Relaxed structures from a DFT study of Sn on Cd's site at the Te core of the 30° Shockley partial in CdTe (F-43m)

They can include metastable forms and reference structures, such as a clean host or a free molecule. Learned potentials proposed many of the starting structures, and made any amorphous part.

The defect in the dipole's cell (Cd287SnTe288), relaxed in r2SCAN:
576
Lattice="24.8616 -22.7179 1.0841 23.4425 22.7179 -1.3517 0 0 18.5481" pbc="T T T"
Cd 33.166 11.851 -0.663
Te 30.505 10.877 -0.553
Cd 17.094 11.768 -0.561
Te 17.13 14.63 -0.557
Te 27.871 7.083 -0.463
Cd 22.465 7.986 -0.456
Cd 30.527 8.053 -0.533
Te 22.473 10.835 -0.495
Cd 25.148 11.797 -0.492
Te 25.182 14.638 -0.466
Cd 19.825 15.555 -0.476
Cd 27.86 15.616 -0.507
Cd 27.936 4.253 -0.368
Te 19.892 18.407 -0.394
Te 27.928 18.449 -0.426
Cd 22.59 19.368 -0.375
Te 30.869 -0.503 -0.133
Cd 25.514 0.466 -0.141
Cd 33.48 0.517 -0.134
Cd 17.52 0.423 0.001
Cd 23.025 -3.317 0.081
Cd 31.095 -3.341 0.104
Te 20.376 -4.278 0.173
Te 36.622 -4.203 0.198
Cd 36.598 -7.089 0.313
Te 17.781 -8.087 0.387
Te 15.035 -0.815 0.365
Cd 15.1 -3.59 0.492
Cd 12.398 -7.135 0.634
Cd 39.334 -3.387 0.602
Te 9.717 -8.054 0.741
Te 12.383 -4.332 0.75
Cd 7.172 -3.281 0.836
Te 47.598 -0.504 0.848
Te 39.595 -0.508 0.908
Te 7.331 -0.445 0.901
Cd 44.952 0.461 0.914
Cd 4.679 0.495 1.057
Cd 12.504 0.267 1.229
Te 4.895 3.33 1.306
Cd 7.62 4.249 1.325
Cd 39.951 4.367 1.323
Te 13.023 3.153 1.431
Te 7.658 7.106 1.424
Te 39.927 7.167 1.411
Cd 37.233 0.754 1.561
Te 37.248 3.508 1.635
Cd 10.372 7.983 1.575
Cd 34.528 8.119 1.628
Te 34.524 10.926 1.647
Cd 13.061 11.8 1.629
Te 15.729 6.954 1.704
Cd 15.735 4.049 1.751
Te 31.888 7.112 1.783
Cd 18.396 7.937 1.805
Te 18.431 10.804 1.76
Te 26.497 10.86 1.825
Cd 21.111 11.757 1.82
Cd 29.166 11.827 1.773
Te 21.157 14.61 1.84
Te 29.177 14.655 1.808
Te 21.244 3.287 1.91
Cd 31.922 4.293 1.865
Te 23.847 7.073 1.866
Cd 26.514 8.025 1.855
Cd 23.841 15.575 1.854
Te 23.913 18.418 1.935
Cd 26.603 19.4 1.899
Te 29.296 3.295 1.959
Cd 23.905 4.234 1.954
Te 26.867 -0.489 2.193
Te 34.866 -0.499 2.196
Cd 21.548 0.466 2.201
Cd 29.512 0.472 2.171
Te 18.925 -0.502 2.304
Cd 24.402 -18.45 2.434
Te 24.385 -4.259 2.407
Te 32.492 -4.253 2.436
Cd 27.049 -3.322 2.379
Te 21.717 -19.429 2.512
Te 24.469 -15.613 2.525
Cd 27.155 -14.657 2.485
Te 27.172 -11.814 2.52
Cd 29.858 -10.879 2.523
Te 29.848 -8.029 2.49
Cd 24.453 -7.093 2.496
Cd 32.532 -7.114 2.536
Cd 35.184 -3.368 2.48
Cd 19.019 -3.324 2.487
Cd 19.178 -14.639 2.629
Te 35.241 -11.859 2.616
Cd 21.822 -10.865 2.581
Te 21.784 -8.038 2.574
Te 37.944 -8.043 2.647
Te 19.151 -11.824 2.69
Cd 16.456 -7.209 2.746
Cd 40.645 -7.158 2.843
Te 16.443 -4.416 2.809
Cd 13.767 -10.876 2.859
Te 13.757 -8.07 2.935
Te 40.703 -4.289 2.92
Cd 43.42 -3.374 3.01
Cd 8.406 -7.081 3.073
Cd 11.099 -3.229 3.069
Te 8.434 -4.266 3.158
Te 43.598 -0.524 3.221
Cd 40.987 0.507 3.234
Cd 8.658 0.42 3.258
Te 3.306 -0.475 3.361
Cd 0.652 0.472 3.432
Te 11.244 -0.496 3.558
Te 8.935 3.277 3.637
Te 41.183 3.309 3.625
Cd 38.586 8.103 3.744
Cd 11.716 4.011 3.8
Te 11.707 6.937 3.864
Te 35.897 7.206 3.937
Te 14.398 10.812 3.949
Cd 35.85 4.412 3.968
Cd 14.374 7.931 4.002
Cd 33.174 11.863 3.975
Te 17.183 3.211 4.114
Te 19.8 7.046 4.13
Cd 30.532 8.058 4.106
Te 22.472 10.838 4.141
Te 30.513 10.882 4.086
Cd 17.082 11.749 4.07
Cd 25.147 11.796 4.145
Te 17.124 14.615 4.077
Cd 27.85 15.61 4.133
Te 33.277 3.321 4.191
Cd 19.833 4.191 4.211
Te 27.876 7.087 4.176
Cd 22.472 7.992 4.179
Te 25.173 14.636 4.171
Cd 19.818 15.548 4.157
Te 19.888 18.401 4.241
Te 27.901 18.442 4.216
Te 25.287 3.297 4.287
Cd 27.938 4.256 4.27
Cd 22.587 19.367 4.258
Te 14.87 -0.592 4.429
Te 22.883 -0.485 4.539
Te 30.869 -0.499 4.505
Cd 25.526 0.472 4.509
Cd 33.481 0.518 4.503
Cd 17.451 0.359 4.599
Te 25.717 -19.41 4.743
Cd 28.414 -18.447 4.705
Te 28.421 -4.258 4.708
Cd 23.031 -3.316 4.727
Cd 31.095 -3.337 4.74
Cd 20.429 -18.447 4.839
Te 28.483 -15.602 4.798
Cd 23.151 -14.655 4.85
Cd 31.177 -14.662 4.813
Te 31.206 -11.807 4.843
Cd 25.83 -10.872 4.839
Te 25.806 -8.033 4.816
Cd 28.482 -7.102 4.802
Te 20.379 -4.265 4.82
Te 36.622 -4.202 4.835
Te 20.472 -15.621 4.941
Te 23.153 -11.822 4.895
Cd 33.899 -10.884 4.912
Te 33.909 -8.02 4.864
Cd 20.439 -7.088 4.899
Cd 17.815 -10.909 5.032
Cd 36.599 -7.089 4.95
Te 17.798 -8.099 5.07
Cd 15.059 -3.277 5.073
Te 15.122 -11.807 5.166
Cd 39.335 -3.388 5.24
Cd 12.422 -7.098 5.269
Te 9.739 -8.043 5.376
Te 12.407 -4.302 5.361
Cd 7.141 -3.284 5.49
Te 39.597 -0.509 5.548
Te 47.605 -0.506 5.477
Cd 44.957 0.456 5.546
Te 7.238 -0.451 5.589
Cd 4.603 0.499 5.711
Te 4.871 3.333 5.94
Cd 7.592 4.26 5.93
Cd 39.953 4.368 5.961
Te 7.648 7.114 6.044
Te 39.929 7.168 6.049
Cd 10.366 7.987 6.131
Cd 37.237 0.756 6.2
Te 13.11 3.159 6.186
Te 37.249 3.51 6.274
Te 15.752 7.031 6.345
Cd 34.532 8.127 6.265
Te 34.531 10.935 6.284
Cd 13.066 11.787 6.256
Cd 15.759 4.162 6.378
Te 31.893 7.116 6.421
Cd 18.431 7.967 6.441
Te 18.438 10.828 6.397
Cd 29.169 11.832 6.409
Te 29.183 14.66 6.443
Cd 31.924 4.296 6.502
Te 23.848 7.075 6.504
Cd 26.515 8.028 6.493
Te 26.5 10.863 6.462
Cd 21.119 11.769 6.457
Te 21.156 14.619 6.478
Cd 23.84 15.577 6.493
Cd 26.586 19.399 6.541
Te 21.249 3.296 6.557
Te 29.298 3.298 6.597
Cd 23.913 4.235 6.595
Te 23.901 18.419 6.575
Cd 13.627 0.299 6.721
Te 26.873 -0.488 6.841
Te 34.868 -0.495 6.833
Cd 21.505 0.471 6.832
Cd 29.517 0.475 6.813
Te 18.872 -0.493 6.926
Cd 27.054 -3.321 7.021
Te 21.716 -19.433 7.147
Cd 24.399 -18.451 7.064
Cd 27.153 -14.656 7.118
Te 29.847 -8.026 7.125
Cd 24.46 -7.093 7.139
Te 24.39 -4.258 7.051
Te 32.492 -4.246 7.072
Cd 35.185 -3.364 7.116
Cd 19.014 -3.314 7.133
Te 24.469 -15.615 7.16
Te 35.239 -11.858 7.226
Te 27.172 -11.813 7.155
Cd 21.827 -10.863 7.221
Cd 29.855 -10.876 7.156
Te 21.792 -8.036 7.215
Cd 32.529 -7.105 7.168
Cd 19.18 -14.64 7.274
Te 19.158 -11.826 7.345
Te 37.947 -8.052 7.279
Cd 16.426 -7.108 7.361
Te 16.383 -4.299 7.361
Cd 13.774 -10.863 7.495
Cd 40.647 -7.162 7.477
Te 13.758 -8.055 7.572
Te 40.706 -4.293 7.556
Cd 43.424 -3.375 7.647
Cd 8.413 -7.078 7.701
Cd 11.128 -3.283 7.697
Te 8.443 -4.26 7.791
Te 43.606 -0.525 7.858
Cd 8.577 0.544 7.887
Cd 40.995 0.507 7.87
Te 3.274 -0.477 8.025
Te 11.183 -0.476 7.99
Cd 0.625 0.473 8.079
Te 41.187 3.309 8.262
Te 8.935 3.356 8.257
Cd 11.705 4.203 8.403
Cd 38.59 8.111 8.38
Te 11.686 7.071 8.477
Cd 35.851 4.418 8.605
Te 35.9 7.212 8.574
Te 14.404 10.835 8.591
Cd 33.178 11.87 8.612
Cd 14.387 7.958 8.656
Cd 30.533 8.061 8.742
Te 30.517 10.885 8.722
Cd 17.09 11.761 8.713
Te 17.128 14.625 8.717
Te 17.19 3.284 8.755
Te 33.279 3.325 8.829
Te 19.806 7.067 8.776
Te 27.878 7.087 8.813
Cd 22.482 8.003 8.818
Te 22.476 10.847 8.779
Cd 25.152 11.802 8.782
Te 25.177 14.641 8.808
Cd 19.822 15.553 8.799
Cd 27.855 15.614 8.769
Te 27.904 18.447 8.85
Te 25.288 3.297 8.929
Cd 19.86 4.218 8.863
Cd 27.939 4.256 8.909
Te 19.891 18.405 8.883
Cd 22.59 19.368 8.905
Te 30.873 -0.498 9.146
Cd 25.506 0.47 9.143
Cd 33.484 0.521 9.143
Te 22.858 -0.481 9.168
Cd 17.517 0.482 9.232
Cd 28.394 -18.439 9.337
Te 28.425 -4.259 9.348
Te 14.896 -0.49 9.253
Te 25.702 -19.41 9.379
Te 28.481 -15.596 9.433
Cd 31.176 -14.658 9.443
Cd 28.488 -7.103 9.443
Cd 23.022 -3.31 9.361
Cd 31.099 -3.337 9.381
Cd 20.435 -18.453 9.478
Cd 23.158 -14.657 9.489
Te 23.16 -11.824 9.533
Te 31.206 -11.804 9.474
Cd 25.838 -10.876 9.48
Cd 33.896 -10.876 9.523
Te 25.814 -8.037 9.456
Te 33.91 -8.012 9.491
Cd 20.435 -7.088 9.532
Te 20.369 -4.263 9.455
Te 36.624 -4.199 9.468
Te 20.48 -15.627 9.579
Cd 36.601 -7.086 9.578
Cd 17.803 -10.859 9.658
Te 17.772 -8.043 9.679
Cd 15.026 -3.272 9.66
Te 15.125 -11.797 9.802
Cd 12.42 -7.094 9.904
Cd 39.337 -3.386 9.874
Te 9.738 -8.034 10.013
Te 12.397 -4.289 10.008
Cd 7.144 -3.281 10.118
Te 47.604 -0.505 10.133
Te 39.598 -0.507 10.181
Te 7.256 -0.447 10.217
Cd 44.956 0.456 10.191
Cd 4.617 0.502 10.351
Cd 12.437 0.353 10.484
Te 4.853 3.338 10.568
Cd 7.566 4.271 10.569
Cd 39.955 4.37 10.596
Te 12.984 3.221 10.741
Te 7.64 7.127 10.679
Te 39.931 7.17 10.684
Cd 37.238 0.758 10.834
Cd 10.333 8.064 10.763
Te 37.251 3.512 10.909
Cd 34.531 8.132 10.902
Te 34.532 10.94 10.922
Cd 13.066 11.815 10.89
Cd 15.707 4.076 11.043
Te 15.725 6.978 10.986
Te 18.433 10.814 11.036
Cd 29.17 11.832 11.045
Cd 31.924 4.298 11.139
Te 23.852 7.075 11.141
Te 31.893 7.118 11.059
Cd 18.396 7.948 11.083
Cd 26.518 8.028 11.13
Te 26.501 10.863 11.098
Cd 21.114 11.762 11.096
Te 21.16 14.615 11.116
Te 29.183 14.66 11.08
Cd 23.844 15.578 11.132
Te 21.248 3.296 11.205
Te 29.297 3.297 11.236
Cd 23.913 4.235 11.237
Te 23.916 18.421 11.216
Cd 26.606 19.401 11.187
Cd 29.51 0.473 11.448
Te 26.864 -0.489 11.472
Te 34.872 -0.496 11.47
Cd 21.492 0.469 11.473
Te 18.85 -0.482 11.562
Cd 24.403 -18.451 11.71
Te 24.385 -4.259 11.682
Te 32.497 -4.251 11.71
Cd 27.05 -3.322 11.657
Te 21.719 -19.434 11.789
Te 24.475 -15.615 11.8
Cd 27.161 -14.659 11.762
Te 27.18 -11.816 11.796
Cd 29.865 -10.88 11.797
Te 21.789 -8.036 11.846
Te 29.854 -8.029 11.765
Cd 24.458 -7.093 11.772
Cd 32.537 -7.113 11.807
Cd 35.189 -3.366 11.753
Cd 18.985 -3.312 11.755
Cd 19.18 -14.633 11.902
Te 35.229 -11.796 11.858
Cd 21.829 -10.862 11.855
Te 37.947 -8.029 11.916
Te 19.155 -11.817 11.957
Cd 16.415 -7.053 11.986
Te 16.34 -4.244 11.996
Cd 13.775 -10.854 12.13
Cd 40.65 -7.15 12.115
Te 13.76 -8.046 12.206
Te 40.705 -4.283 12.193
Cd 8.412 -7.074 12.341
Cd 43.423 -3.371 12.286
Cd 11.085 -3.193 12.304
Te 8.434 -4.258 12.427
Te 43.6 -0.522 12.499
Cd 8.67 0.436 12.519
Cd 40.99 0.509 12.507
Te 3.305 -0.474 12.676
Cd 0.652 0.473 12.724
Te 11.253 -0.474 12.83
Te 8.875 3.308 12.877
Te 41.186 3.312 12.899
Cd 11.569 4.27 12.957
Cd 38.588 8.109 13.015
Te 11.663 7.134 13.086
Cd 35.851 4.415 13.24
Te 35.899 7.209 13.209
Te 14.403 10.857 13.221
Cd 33.172 11.866 13.25
Cd 14.375 7.983 13.271
Cd 17.093 11.77 13.346
Te 17.154 3.228 13.404
Te 19.799 7.049 13.406
Cd 30.53 8.059 13.381
Te 22.477 10.841 13.415
Te 30.512 10.884 13.36
Cd 25.152 11.801 13.418
Te 17.131 14.633 13.352
Te 25.184 14.641 13.445
Cd 19.826 15.557 13.434
Cd 27.862 15.618 13.407
Te 33.279 3.322 13.464
Cd 19.814 4.195 13.496
Cd 27.937 4.255 13.547
Te 27.874 7.086 13.452
Cd 22.473 7.994 13.451
Te 19.893 18.408 13.518
Te 27.931 18.452 13.494
Cd 22.592 19.37 13.538
Te 25.286 3.294 13.568
Te 22.852 -0.486 13.801
Te 30.872 -0.504 13.778
Cd 25.501 0.466 13.777
Cd 33.482 0.518 13.776
Te 14.795 -0.547 13.92
Cd 17.413 0.377 13.873
Te 25.714 -19.409 14.022
Cd 28.41 -18.444 13.988
Te 28.424 -4.262 13.982
Cd 23.012 -3.317 13.99
Cd 31.1 -3.342 14.016
Cd 20.434 -18.447 14.114
Te 28.489 -15.599 14.078
Cd 23.158 -14.657 14.125
Cd 31.184 -14.659 14.092
Te 31.211 -11.805 14.12
Cd 25.839 -10.877 14.116
Te 25.812 -8.037 14.09
Te 33.912 -8.011 14.139
Cd 28.489 -7.107 14.079
Te 20.355 -4.261 14.076
Te 36.624 -4.198 14.109
Te 20.477 -15.621 14.21
Te 23.16 -11.824 14.167
Cd 33.901 -10.877 14.188
Cd 20.432 -7.086 14.164
Cd 36.601 -7.084 14.223
Cd 17.805 -10.875 14.277
Te 17.773 -8.06 14.276
Te 15.122 -11.799 14.435
Cd 15.035 -3.277 14.397
Cd 12.417 -7.102 14.542
Cd 39.336 -3.384 14.513
Te 12.394 -4.305 14.597
Te 9.734 -8.039 14.65
Cd 7.174 -3.27 14.775
Te 39.596 -0.506 14.819
Te 47.604 -0.502 14.765
Cd 44.957 0.461 14.826
Te 7.304 -0.436 14.891
Cd 4.657 0.496 15.006
Te 4.876 3.335 15.22
Cd 7.595 4.262 15.213
Cd 39.952 4.369 15.233
Te 12.952 3.423 15.273
Te 7.652 7.117 15.327
Te 39.928 7.169 15.32
Cd 10.356 8.024 15.434
Cd 37.234 0.756 15.471
Te 37.249 3.51 15.545
Cd 34.529 8.121 15.538
Cd 13.067 11.804 15.536
Cd 15.654 4.224 15.605
Te 15.752 7.083 15.613
Te 34.525 10.929 15.557
Te 31.89 7.112 15.694
Cd 18.441 7.983 15.717
Te 18.446 10.842 15.672
Te 26.503 10.867 15.736
Cd 21.129 11.776 15.732
Cd 29.172 11.844 15.682
Te 29.2 14.675 15.717
Te 21.237 3.286 15.831
Cd 31.923 4.292 15.775
Te 23.844 7.072 15.778
Cd 26.511 8.03 15.767
Te 21.165 14.625 15.752
Cd 23.85 15.581 15.767
Te 23.916 18.423 15.85
Cd 26.604 19.4 15.816
Te 29.297 3.293 15.871
Cd 23.901 4.232 15.872
Te 26.868 -0.492 16.101
Te 34.867 -0.498 16.107
Cd 21.482 0.46 16.107
Cd 29.513 0.469 16.08
Te 18.846 -0.504 16.198
Cd 24.406 -18.45 16.348
Te 24.381 -4.261 16.311
Te 32.494 -4.254 16.35
Cd 27.047 -3.326 16.289
Te 21.72 -19.429 16.425
Te 24.475 -15.614 16.438
Cd 27.162 -14.66 16.401
Te 27.178 -11.816 16.434
Cd 29.864 -10.882 16.44
Te 29.851 -8.031 16.404
Cd 24.455 -7.095 16.405
Cd 35.185 -3.367 16.392
Cd 19.014 -3.323 16.409
Sn 14.098 0.725 16.442
Cd 19.178 -14.634 16.535
Te 35.237 -11.825 16.514
Cd 21.825 -10.865 16.487
Te 21.785 -8.038 16.476
Cd 32.536 -7.116 16.454
Te 19.15 -11.819 16.587
Te 37.948 -8.037 16.557
Cd 16.433 -7.164 16.613
Te 16.397 -4.359 16.627
Cd 13.768 -10.873 16.769
Te 13.75 -8.065 16.845
Cd 40.649 -7.153 16.753
Te 40.705 -4.285 16.831
Cd 43.423 -3.371 16.922
Cd 8.431 -7.044 16.976
Cd 11.229 -3.249 16.959
Te 8.514 -4.223 17.066
Te 43.6 -0.521 17.133
Cd 40.989 0.509 17.144
Cd 8.739 0.554 17.148
Te 11.411 -0.418 17.169
Te 3.294 -0.477 17.302
Cd 0.644 0.477 17.357
Te 41.185 3.311 17.535
Te 8.965 3.367 17.535
Cd 11.727 4.243 17.662
Cd 38.586 8.102 17.653
Te 11.689 7.104 17.776
Te 35.896 7.205 17.847
Cd 35.85 4.411 17.878
Cd 14.392 7.975 17.939
Te 14.407 10.85 17.869
Te 17.13 3.218 17.972
Te 19.792 7.035 18.047
Te 33.277 3.32 18.102
Cd 19.801 4.176 18.123
Te 25.285 3.293 18.199
Te 22.869 -0.489 18.425
Cd 28.417 -18.445 18.63
Te 28.42 -4.26 18.617
Te 25.719 -19.407 18.66
Te 28.491 -15.6 18.717
Cd 31.19 -14.668 18.736
Te 25.806 -8.035 18.726
Cd 28.482 -7.104 18.715
Cd 20.432 -18.446 18.75
Te 20.473 -15.619 18.846
Cd 23.153 -14.655 18.761
Te 23.153 -11.822 18.804
Te 31.211 -11.813 18.761
Cd 25.832 -10.875 18.751
Cd 33.907 -10.898 18.838
Te 33.912 -8.028 18.781
Cd 20.434 -7.103 18.802
Cd 17.809 -10.899 18.921
Te 15.121 -11.808 19.075
